Calculated properties

According to r2SCAN meta-GGA, In4Ga2As3Sb3 in P3m1 (+1% uniaxial strain along [1-100]) (remark: without LO-TO splitting) has a highest-frequency Γ mode without LO–TO splitting of 245 1/cm.

According to r2SCAN meta-GGA, BaRuIrAs2 in I-4m2 has a density of electronic states g(E) within roughly 0.2 eV on either side of the Fermi level of 0.413 states/eV per atom, a directionally averaged bare plasma frequency of 3.339 eV, a basal-plane Drude plasma energy ħω_p of 3.738 eV, an unscreened plasma frequency along c of 2.346 eV, a direction-averaged ρλ of 21.35 10⁻¹⁶ Ω m² and a product of resistivity and electron mean free path in the ab plane of 17.79 10⁻¹⁶ Ω m².

At the r2SCAN meta-GGA level, LaZnSi in P-6m2 (+1% biaxial strain in the (0001) plane) shows an out-of-plane strain ε_⊥ for the (0001) orientation of -0.639 %.

According to DFT-LDA, ordered Sn0.25Si0.75 in Cmcm (-3% biaxial strain in the (001) plane, other dimensions held) has a density of electronic states g(E) within roughly 0.2 eV on either side of the Fermi level of 0.111 states/eV per atom, a strain-induced change in total energy of 25.92 meV atom⁻¹ and an average in-plane stress (tensile positive) of -6.511 GPa.

At the optB88-vdW level, Ca2CuZn6 in P-3m1 shows an atomic volume of 18.0 Å³/atom.

According to DFT (PBEsol), SrAuGa3 in I4mm (on the lattice of SrNiGa3) has a density of electronic states g(E) within roughly 0.2 eV on either side of the Fermi level of 0.338 states/eV per atom, a directionally averaged bare plasma frequency of 5.914 eV, a basal-plane Drude plasma energy ħω_p of 6.160 eV, an unscreened plasma frequency along c of 5.387 eV, a direction-averaged ρλ of 12.51 10⁻¹⁶ Ω m² and a product of resistivity and electron mean free path in the ab plane of 11.24 10⁻¹⁶ Ω m².

According to BEEF-vdW, ScAlN2 in R3m (+1% biaxial strain in the (0001) plane) has an atomic volume of 12.9 Å³/atom.

At the LDA+U level, LiVO2 in P63/mmc shows an atomic volume of 7.9 Å³/atom.